- B1 silver chloride: HSE bulk modulus 42 GPa; vs measured: bulk modulus 44.1 GPa